Simulation summary

PBEsol gives BaNiP₂V (I4̄m2, tetragonal) ((110) biaxial strain, ε = +1.6%) a lowest Γ-point phonon frequency excluding acoustic modes (imaginary reported as negative) of 78.23 cm^-1.
r²SCAN gives AsIn₃Sb₂ (Imm2, orthorhombic) a formation energy from the elements of -0.28 eV atom⁻¹.
PBEsol gives AgAl3P2Se2 (P-4m2) (remark: doubtful) a hole effective mass m_h* harmonically averaged over directions of 0.467 m_0.
PBEsol gives IrTa (Cmmm, orthorhombic) (remark: without LO-TO splitting) a highest-frequency Γ mode without LO–TO splitting of 187 cm^-1.